Cs₂AgCl₇(010) surface in I4/mmm, film 15.1 angstroms in thickness by HSE06 → nearest-neighbor distance averaged over all atoms 2.576 Å, extent of the slab's atomic coordinates along the surface normal 15.00 Å, shortest interatomic distance 2.266 Å
YNi₄ZnSn₂(112̄0) surface in R3̄m, film 4.2 angstroms in thickness by r2SCAN → nearest-neighbor distance averaged over all atoms 2.486 Å, extent of the slab's atomic coordinates along the surface normal 2.673 Å, shortest interatomic distance 2.354 Å
TiCoAl in P63/mmc, (10-10) surface, 10.8 Å film by r2SCAN → nearest-neighbor distance averaged over all atoms 2.379 Å, extent of the slab's atomic coordinates along the surface normal 9.444 Å, shortest interatomic distance 2.105 Å
ThIrAl in P-62m, (10-10) surface, 6.2 Å film by r2SCAN → nearest-neighbor distance averaged over all atoms 2.694 Å, extent of the slab's atomic coordinates along the surface normal 4.904 Å, shortest interatomic distance 2.567 Å
IrGe₄(001) surface in Ccce, film 8.5 angstroms in thickness by r2SCAN → nearest-neighbor distance averaged over all atoms 2.446 Å, extent of the slab's atomic coordinates along the surface normal 7.312 Å, shortest interatomic distance 2.372 Å
Rb₂TeAt₆(101) surface in I4/m, film 6.7 angstroms in thickness by HSE06 → nearest-neighbor distance averaged over all atoms 3.219 Å, extent of the slab's atomic coordinates along the surface normal 3.712 Å, shortest interatomic distance 3.044 Å
VPd₆Cu₅(010) surface in Cmmm, film 5.8 angstroms in thickness by r2SCAN → nearest-neighbor distance averaged over all atoms 2.563 Å, extent of the slab's atomic coordinates along the surface normal 3.975 Å, shortest interatomic distance 2.553 Å
W₇Ag(100) surface in Cmmm, film 7.9 angstroms in thickness by r2SCAN → nearest-neighbor distance averaged over all atoms 2.588 Å, extent of the slab's atomic coordinates along the surface normal 6.590 Å, shortest interatomic distance 2.481 Å
RhAuGa₃(110) surface in C2/m, film 13.1 angstroms in thickness by r2SCAN → nearest-neighbor distance averaged over all atoms 2.509 Å, extent of the slab's atomic coordinates along the surface normal 11.39 Å, shortest interatomic distance 2.459 Å
cobalt distannide (CoSn₂), (100) surface slab, ≈13 Å thick, Sn → Ge substitution at the outermost Sn sites by PBEsol → nearest-neighbor distance averaged over all atoms 2.520 Å, thickness between the outermost atoms 10.99 Å, dNN between a substituted site and the rest of the film 2.322 Å
Ti₂TaRu₆Al₃(101̄0) surface in P3̄m1, film 11.1 angstroms in thickness by r2SCAN → nearest-neighbor distance averaged over all atoms 2.547 Å, extent of the slab's atomic coordinates along the surface normal 9.811 Å, shortest interatomic distance 2.391 Å
BaAg₅Zn₂(010) surface in Immm, film 3.8 angstroms in thickness by r2SCAN → nearest-neighbor distance averaged over all atoms 2.726 Å, extent of the slab's atomic coordinates along the surface normal 2.695 Å, shortest interatomic distance 2.548 Å
barium zincate (BaZnO₂) in Pna2₁, (010) slab, film 7.3 angstroms in thickness by HSE06 → nearest-neighbor distance averaged over all atoms 2.054 Å, extent of the slab's atomic coordinates along the surface normal 5.987 Å, shortest interatomic distance 1.852 Å
CoAg₃Cu₂(100) surface in C2/m, film 12.3 angstroms in thickness by PBEsol → nearest-neighbor distance averaged over all atoms 2.555 Å, extent of the slab's atomic coordinates along the surface normal 10.98 Å, shortest interatomic distance 2.452 Å
Zr₃Se₂(100) surface in I4/mmm, film 3.7 angstroms in thickness by r2SCAN → nearest-neighbor distance averaged over all atoms 2.636 Å, extent of the slab's atomic coordinates along the surface normal 3.802 Å, shortest interatomic distance 2.629 Å
corundum-type gallia(0001) surface, film 6.7 angstroms in thickness by r2SCAN → nearest-neighbor distance averaged over all atoms 1.865 Å, extent of the slab's atomic coordinates along the surface normal 4.553 Å, shortest interatomic distance 1.779 Å
Pb₄Se₃Te(110) surface in P4/mmm, film 6.2 angstroms in thickness by HSE06 → nearest-neighbor distance averaged over all atoms 2.833 Å, extent of the slab's atomic coordinates along the surface normal 3.529 Å, shortest interatomic distance 2.767 Å
CrRuIrGa, (110) surface slab, ≈10 Å thick, Cr → Mo substitution at the outermost Cr sites by PBEsol → nearest-neighbor distance averaged over all atoms 2.541 Å, thickness between the outermost atoms 9.220 Å, dNN between a substituted site and the rest of the film 2.570 Å
Ni₆Ge₂Si(101̄0) surface in P6̄2m, film 22.2 angstroms in thickness by PBEsol → nearest-neighbor distance averaged over all atoms 2.325 Å, extent of the slab's atomic coordinates along the surface normal 20.49 Å, shortest interatomic distance 2.262 Å
WPt₁₂(001) surface in Im3̄, film 11.1 angstroms in thickness by r2SCAN → nearest-neighbor distance averaged over all atoms 2.635 Å, extent of the slab's atomic coordinates along the surface normal 9.865 Å, shortest interatomic distance 2.609 Å
Sr2Ga3 in Fdd2, (100) surface, 15.6 Å film by r2SCAN → nearest-neighbor distance averaged over all atoms 2.842 Å, extent of the slab's atomic coordinates along the surface normal 15.00 Å, shortest interatomic distance 2.511 Å
CrNiP(001) surface in Pnma, film 6.7 angstroms in thickness by PBEsol (remark: not the ground state) → nearest-neighbor distance averaged over all atoms 2.256 Å, extent of the slab's atomic coordinates along the surface normal 5.433 Å, shortest interatomic distance 2.186 Å
TaAu, (101) surface slab, ≈12-Å-thick layer, film plane {111} in the underlying cubic frame, outermost Ta exchanged for V by PBEsol → nearest-neighbor distance averaged over all atoms 2.758 Å, thickness between the outermost atoms 9.340 Å, dNN between a substituted site and the rest of the film 2.666 Å
TiW in Cmme, (110) surface, 7.7 Å film by r2SCAN → nearest-neighbor distance averaged over all atoms 2.594 Å, extent of the slab's atomic coordinates along the surface normal 6.290 Å, shortest interatomic distance 2.523 Å